Computed values

r²SCAN+rVV10 gives the cubic CaF2(110)/orthorhombic Sc2S3(001) interface a work of interfacial separation of 0.852 J m⁻², a shortest interatomic distance across the interface of 2.14 angstrom and an interfacial dipole energy of -2.88 eV. r²SCAN+rVV10 gives P-3m1 MgBr2(0001) on F-43m GaAs(111)A, fit 2 a work of interfacial separation of 0.254 J m⁻², a shortest interatomic distance across the interface of 3.30 angstrom and an interfacial dipole energy of -0.491 eV.